Simulation summary

1. intermetallic CaPdAl (#57), relaxed using the r2SCAN functional, c the shortest axis and b the longest: LAK specific Sharvin conductance, (111) plane 0.335 ×10¹⁵ S/m²
2. intermetallic Li<sub>2</sub>AuGa (#216), crystal structure from r2SCAN: LAK specific Sharvin conductance, (001) plane 0.852 ×10¹⁵ S/m², specific Sharvin conductance, (110) plane 0.829 ×10¹⁵ S/m², specific Sharvin conductance, (111) plane 0.843 ×10¹⁵ S/m²
3. intermetallic LaSn (#63), relaxed using the r2SCAN functional, c the shortest axis and b the longest: LAK specific Sharvin conductance, (001) plane 0.524 ×10¹⁵ S/m², specific Sharvin conductance, (100) plane 0.141 ×10¹⁵ S/m², specific Sharvin conductance, (010) plane 0.242 ×10¹⁵ S/m², specific Sharvin conductance, (110) plane 0.158 ×10¹⁵ S/m², specific Sharvin conductance, (101) plane 0.394 ×10¹⁵ S/m², specific Sharvin conductance, (011) plane 0.495 ×10¹⁵ S/m²
4. ScCuSi (Pnma), r2SCAN structure, axes b < a < c: LAK specific Sharvin conductance, (111) plane 0.217 ×10¹⁵ S/m²
5. tungsten cobalt boride W<sub>2</sub>CoB<sub>2</sub> (#71): HSE06 (remark: not checked against measurements; this method has a lower state, which isn't used) specific Sharvin conductance, (001) plane 0.560 ×10¹⁵ S/m², specific Sharvin conductance, (100) plane 0.695 ×10¹⁵ S/m², specific Sharvin conductance, (010) plane 0.900 ×10¹⁵ S/m², specific Sharvin conductance, (110) plane 0.749 ×10¹⁵ S/m², specific Sharvin conductance, (101) plane 0.674 ×10¹⁵ S/m², specific Sharvin conductance, (011) plane 0.819 ×10¹⁵ S/m²
6. platinum indium arsenide Pt<sub>5</sub>InAs (#123), crystal structure from r2SCAN: r²SCAN specific Sharvin conductance, (001) plane 0.208 ×10¹⁵ S/m², specific Sharvin conductance, (100) plane 0.163 ×10¹⁵ S/m², specific Sharvin conductance, (110) plane 0.167 ×10¹⁵ S/m², specific Sharvin conductance, (101) plane 0.178 ×10¹⁵ S/m², specific Sharvin conductance, (111) plane 0.172 ×10¹⁵ S/m²
7. rhodium zinc boride Rh<sub>8</sub>Zn<sub>5</sub>B<sub>4</sub> (#65), relaxed using the r2SCAN functional, c the shortest axis and b the longest: r²SCAN specific Sharvin conductance, (111) plane 0.513 ×10¹⁵ S/m²
8. intermetallic Ni<sub>3</sub>Sn (#59), at the r2SCAN equilibrium geometry, lattice constants ordered a < c < b: r2SCAN + SOC specific Sharvin conductance, (001) plane 0.748 ×10¹⁵ S/m², specific Sharvin conductance, (100) plane 0.754 ×10¹⁵ S/m², specific Sharvin conductance, (010) plane 0.654 ×10¹⁵ S/m², specific Sharvin conductance, (110) plane 0.749 ×10¹⁵ S/m², specific Sharvin conductance, (101) plane 0.804 ×10¹⁵ S/m², specific Sharvin conductance, (011) plane 0.693 ×10¹⁵ S/m²